Computed values

We ran LDA on Hf2Si3C3Sn2 (R3m) (on the lattice of Pb2Si3C3Sn2) and found that its mean distance to the nearest neighbour is 2.223 Å and its mean distance from the Hf site to its first shell of neighbours is 3.138 Å.